Simulation summary

| Crystal | Space group | System | Theory | Remark | Result |
|---|---|---|---|---|---|
| Cu atom dissolved interstitially in amorphous ZrO2 | - | charge +2, mean over cells | DD-PBE0 on r2SCAN geometries | not checked against measurements; a learned potential made the glass | diffusion barrier for 10 Å of travel starting at the global-minimum site 2.82 eV |
| IGZO | No. 10 | vacancy on the O sublattice (V_{O}), with its cations ordered, on the O site with 1 Ga + 3 In neighbours at a mean 2.15 Å, net spin 0 μB at charge +2 and 1 μB at charge +1, in a metastable form at charge +1 | DFT (r2SCAN) | one charge is never the lowest (negative U); one charge would lose its carrier to a band; from an extrapolated curve; such values missed their lab check | relaxation energy in charge state +1, from the equilibrium geometry of charge state +2 0.59 eV; Huang–Rhys S of the final charge state +1 after a vertical transition at the geometry of charge state +2 23 |
| gas-phase bond cleavage in GeOBr2⁻ yielding GeBr2 + O⁻ | - | - | ωB97M-V//ωB97X-D3(BJ) | not checked against measurements; unsure, as CCSD(T) disagrees | dissociation energy D_0 4.45 eV |
| amorphous indium gallium zinc oxide with an atomic ratio of In:Ga:Zn = 2:2:1 | - | In atom (bonded to 5 O at 2.07 to 2.27 Å), defect-free, quenched sample 6 | DFT (r2SCAN) | such values missed their lab check, which had only other elements; a learned potential made the glass | ¹¹⁵In quadrupole coupling C_Q (eQV_zz/h) -165 MHz; η (EFG) 0.72 |
| hydroxylated α-quartz SiO2(0001) (9.7 geminal OH/nm²) | - | I atom (bonded to Hf; one of 4 alike) of intact adsorbed HfI4, coverage 0.70 per nm² | r2SCAN ΔSCF on r2SCAN+rVV10 geometries | not checked against measurements | I 3d5/2 XPS chemical shift referenced to the I atom bonded to Hf in the free HfI4 molecule -1.13 eV; initial-state contribution to the I 3d5/2 core-level shift relative to I bonded to Hf in gas-phase HfI4 -0.47 eV; final-state contribution to the I 3d5/2 core-level shift relative to I bonded to Hf in gas-phase HfI4 -0.66 eV |
| otherwise Br-covered Si(001)-2×1 | - | reaction Si2H6(g) → SiH3* + SiH3* (dissociative adsorption) at the two atoms of one dimer (bare Si and bare Si), 2.36 nm² cell | transition-state theory on r2SCAN+rVV10 | this method missed its lab check on barriers | log10(k/s⁻¹) from the adsorbed state at 800 °C 8.9; log10(k/s⁻¹) from the adsorbed state at 1000 °C 9.4 |
| gas-phase formation of MoO(CH3O)Cl3 and HCl from MoOCl4 and CH3OH by protonolysis | - | - | transition-state theory with Eckart tunneling on PW6B95-D3(BJ)//ωB97X-D3(BJ) | the same calculation in ωB97M-V missed its lab check on rates | log₁₀ of the rate coefficient in cm³ molecule⁻¹ s⁻¹ at 100 °C in the high-pressure limit -15.5; log₁₀ of the rate coefficient in cm³ molecule⁻¹ s⁻¹ at 200 °C in the high-pressure limit -15.3; log₁₀ of the rate coefficient in cm³ molecule⁻¹ s⁻¹ at 300 °C in the high-pressure limit -15.0; log₁₀ of the rate coefficient in cm³ molecule⁻¹ s⁻¹ at 400 °C in the high-pressure limit -14.8 |
| gas-phase dissociative ionization e⁻ + SiH3(iPr) → SiH2(iPr) + H⁺ + 2 e⁻ | - | - | PBE0-D3(BJ)//ωB97X-D3(BJ) | not checked against measurements | E_th (thermochemical, 0 K) 17.36 eV |
| lone Au adatom on a single pseudomorphic Au layer supported on W(110) | - | - | transition-state theory on RPBE with r2SCAN+rVV10's prefactor | not checked against measurements; the added element's arrangement is assumed; the prefactor is assumed, and may be tenfold off | atomic exchange rate per path, adatom with surface atom, at 25 °C 13000 s⁻¹; atomic exchange rate per path, adatom with surface atom, at 100 °C 510000 s⁻¹; atomic exchange rate per path, adatom with surface atom, at 250 °C 3.3e+07 s⁻¹; atomic exchange rate per path, adatom with surface atom, at 400 °C 3.3e+08 s⁻¹ |
| 4H-SiC (P63mc) with As on 2.78% of the Si sites (1.3×10²¹ cm⁻³) | - | periodic array of neutral dopants, site beside 4 C (quasi-cubic), at the undoped r2SCAN lattice, site symmetry 3m, no spin-orbit coupling | TASK on r2SCAN geometries | the same calculation in HSE06 missed its lab check; another form is close in energy, and other methods may prefer it | Fermi level position with respect to the valence band edge (E_F − E_v) 3.292 eV; m*_e,opt 0.452 m0; bare plasma energy 2.03 eV |
| aqueous-phase scission of the yttrium–oxygen bond in YF2(H2O)-OY(OH)2(H2O) (a molecular model for Y2O3) by HF | - | 3 further explicit waters, etchant at 1 mol/L, an alternative to the lowest path found, a path on which the metal first binds the new group | ωB97M-V/SMD//B3LYP-D4 | this method missed its lab check; the metal has fewer neighbors than in many solids, so may react far more easily than its film; the metal may hold too few waters; ωB97M-V's barriers on metals are below measured ones; forms with a further bridge, which can be much lower, were left out | activation free energy at 25 °C (largest rise from the reactants or any earlier minimum) 52.4 kJ mol⁻¹ |
| PdBi | Cmc21 | r2SCAN structure, axes b < a < c | hybrid DFT (HSE06) | - | ballistic conductance per unit area across the (001) plane 0.481 ×10¹⁵ S/m²; ballistic conductance per unit area across the (100) plane 0.498 ×10¹⁵ S/m²; ballistic conductance per unit area across the (010) plane 0.492 ×10¹⁵ S/m²; ballistic conductance per unit area across the (110) plane 0.526 ×10¹⁵ S/m²; ballistic conductance per unit area across the (101) plane 0.491 ×10¹⁵ S/m²; ballistic conductance per unit area across the (011) plane 0.506 ×10¹⁵ S/m² |
| 3C-silicon carbide | No. 216 | C-site La (La_{C}), charge +3, La relaxed off the site | DFT (PBEsol) | from a small supercell, whose images affect the defect strongly | La self-force constant along the softest principal axis 8.1 eV/Å²; intermediate principal on-site spring constant k_mid of lanthanum 21.0 eV/Å²; largest eigenvalue of the on-site force-constant matrix of La 28.7 eV/Å² |
| CaBe2Ge2-type YIr2Si2 | - | r2SCAN structure | r2SCAN with spin–orbit coupling + Boltzmann transport with a constant mean free path | the same calculation in r2SCAN missed its lab check; so anisotropic that a polycrystal's value can lie far from the mean | apparent carrier concentration from the magnitude of the mean Hall coefficient at 295 K 16.3 ×10²² cm⁻³; 295 K Hall mobility per nm of MFP 0.237 cm2/V·s |
| ScRe2O6 | No. 14 | r2SCAN structure, axes b < c < a | DFT (PBEsol) | - | Fermi velocity averaged over the Fermi surface 2.69 ×10⁵ m/s |
| Cu atom dissolved interstitially in amorphous La2Hf2O7 | - | mean over cells' lowest sites | PBEsol on r2SCAN geometries | not checked against measurements; a learned potential made the glass | charge-state transition level (2+/+) referenced to the VBM 0.72 eV; charge-state transition level (+/-) referenced to the VBM 2.72 eV |